Compound, Symmetry, Theory, Energy of mixing from Fe3Pt and Fe3Pd in the Pm-3m structure [meV/atom]
Fe6PdPt, P4/mmm, EAM (force field), 10.45